When BiAsSb2S2Te4 in Cm is calculated with PBE+D3(BJ), the mixing enthalpy with respect to C2/m BiSbSTe2 and C2/m AsSbSTe2 is -3.610 meV/atom.